Calculated properties

ZrSiO4 (I41/amd), Ge migration by the interstitial mechanism, path: the lowest for long-range travel along one line, charge +4 by DFT (r2SCAN) (remark: depends on the cell's size; not checked against measurements) => migration energy ΔEm 1.18 eV
m-zirconium oxide, Sr–F defect pair (Sr_Zr–F_O), charge 0, spin 1/2, on the O site with 3 Zr at a mean 2.09 Å, about C1 symmetry, nucleus: F with 2 Zr at 2.09 to 2.23 Å and 1 Sr at 2.30 Å, part of the defect, 3.1 Å from the atom with the most spin by DD-PBE0 on HSE06 geometries (remark: this charge is never the stable one) => a_iso(¹⁹F) -0.76 MHz, anisotropic ¹⁹F hyperfine constant b (A∥ = a + 2b) 1.73 MHz, atomic spin population (Voronoi partitioning) 0.000 electrons
HfZrO4 (HZO) (Pc), H–W defect pair (H_i–W_Hf), polar orthorhombic phase, Hf and Zr in alternate (001) planes, charge -2, spin 1/2, about C1 symmetry, nucleus: Hf with 7 O at 2.03 to 2.31 Å, 3.83 Å from the atom with the most spin by hybrid DFT (HSE06) => atomic spin population (Voronoi partitioning) 0.001 electrons, d-projected spin magnetization within the atom's PAW sphere 0.001 electrons
fluorinated (001)-oriented m-HfO2 slab with 7.6 bridge-bonded F atoms per nm², N atom (bonded to N) of intact adsorbed N2O, 0.95 nm⁻² coverage by r²SCAN ΔSCF on r²SCAN+rVV10 geometries (remark: not checked against measurements; one of several forms of this termination; the surface is metastable, as it has a lower form) => ΔBE_initial(N 1s) vs N bonded to N in gas-phase N2O 1.35 eV
SiHI2 adsorbed on Co/Si-terminated CoSi(100) precovered with 0.6 iPr-dad per nm², 1.56 nm² cell, iPr-dad: 1,4-diisopropyl-1,4-diazabutadiene by rev-vdW-DF2 (remark: an adsorbed state may be short-lived) => Bader net charge Q_ads -0.16 e, ΔΦ_ads 0.20 eV, largest harmonic frequency of the adsorbed species 2007 1/cm
bare Cu(110), reaction SiH2Cl2 → SiH2Cl* + Cl* (dissociative adsorption), 1.08 nm² cell by rev-vdW-DF2//r²SCAN+rVV10 (remark: not checked against measurements) => reactant adsorption energy (negative if bound) -0.76 eV, reaction energy at the most stable site found, from separated reactants to product -1.49 eV
elementary step *HCOOH → *HCOO + *H on Ir(111) in the presence of 1.9 adsorbed MeCp per nm², surface cell area 1.61 nm² by RPBE//rev-vdW-DF2 (remark: the clean surface's cell may differ in width) => ETS(covered) − ETS(clean), both relative to the gas phase 0.04 eV
Si-O bond breaking by F⁻(aq) in SiO2 modeled as a Si(OH)2F-OSi(OH)3 cluster, microsolvated with 1 extra H2O, 1 mol·L⁻¹ etchant, associative (via adduct) by ωB97M-V/SMD//B3LYP-D4 (remark: this method missed its lab check; the change with temperature is unreliable; with so few waters the barrier may be far off) => ΔG‡ at 80 °C (maximum rise in G from the reactants or any prior minimum) 66.7 kJ/mol, decadic logarithm of the Eyring–Polanyi rate per bond in s⁻¹ at 80 °C with etchant at 1 mol dm⁻³ 3.0
HfO2:Sc,H (Pbcn, Sc cation fraction 6.25%, H anion fraction 3.12%), no applied stress, one SQS realization with cell contents Hf30Sc2O62H2 by r²SCAN+rVV10 => effective CN of Sc 5.8, mean bond length of scandium atoms 2.096 Å, effective CN of Hf 5.8, mean bond length of hafnium atoms 2.078 Å, effective CN of O 2.9, mean bond length of oxygen atoms 2.077 Å
SiCl2(ads) → SiCl(ads) + Cl(ads) on Mo3Si(110) (Si termination, N precoverage 14.8 nm⁻²), surface cell area 1.35 nm² by rev-vdW-DF2 (remark: this method missed its lab check on clean surfaces' barriers; the layer has a lower arrangement that the search missed; the surface itself rearranges; may include a further rebuilding of the surface) => ETS(covered) − ETS(clean), both relative to the gas phase 0.08 eV
elementary step WOCl4* → WOCl3* + Cl* on the Si termination of tetragonal WSi2(112) at 5.6 nm⁻² I precoverage, surface cell area 1.24 nm² by harmonic transition-state theory on r²SCAN+rVV10//rev-vdW-DF2 (remark: the same calculation in rev-vdW-DF2 missed its lab check on clean surfaces' barriers; the layer has a lower arrangement that the search missed; the barrier may be too high, as the path starts above the reactants' lowest state; the saddle has no imaginary mode on a rigid slab; the surface itself rearranges; the layer rearranges into a higher form than its reference, and a lower one may exist; may include a further rebuilding of the surface; any barrier to entering the layer is left out; may be too fast, as any rise to the separated fragments isn't counted) => log10 γ (reaction probability per gas-phase collision with the surface, no blocking by the layer, 300 °C) -3.3
gaseous Mg(EtCp)(NH2), name: amido(ethylcyclopentadienyl)magnesium by binary-encounter-Bethe (BEB) theory on G0W0 levels//ωB97X-D3(BJ) (remark: not checked against measurements) => electron ionization (EI) cross-section peak energy 70 eV